| Compound | Space group | Functional | Remark | Result |
|---|---|---|---|---|
| cesium iron scandium selenide CsFeScSe3 | No. 63 | r2SCAN+rVV10 | - | largest spin moment within a sphere 3.24 μB |
| rubidium ruthenium oxide Rb3RuO5 | No. 152 | DFT-r2SCAN | - | nearest neighbours (Ru–O) 1.76 Å; nearest neighbours (Rb–O) 2.75 Å |
| radium cobalt molybdenum oxide Ra2CoMoO6 | No. 225 | r2SCAN+U | - | energy above hull 0.0 meV/atom; density 8.39 g/cm³; formation energy with spin-orbit coupling -2.402 eV/atom |
| SmFe4P12 | Im-3 | DFT-r2SCAN | metallic, and in good metals electrons carry most of the heat | bulk over shear modulus 1.29; longitudinal sound speed 8.00 km/s; transverse sound speed 4.94 km/s; mean sound speed 5.45 km/s; Debye temperature 677 K; minimum lattice thermal conductivity 1.7 W/(m K) |
| CsTlSiSe3 | P-1 | r2SCAN+rVV10 shifted to the HSE06 gap | - | refractive index at 589 nm (at 11° from a) 2.42; refractive index at 589 nm (at 39° from b) 2.45; refractive index at 589 nm (at 27° from c) 2.67 |
| intermetallic MnRh4Ga3 | No. 166 | DFT-r2SCAN | - | permittivity at 633 nm (ε1) 6.2; permittivity at 633 nm (ε2) 18 |
| intermetallic Ca4HgCdPb2 | No. 166 | DFT-r2SCAN | - | interband ε2 (3 eV) 10; interband ε2 (5 eV) 5.1 |
| AuSO4 | Pbca | r2SCAN+rVV10 | - | mean Bader basin volume (Au) 19.6 Å³; mean Bader basin volume (S) 3.6 Å³; mean Bader basin volume (O) 15.5 Å³ |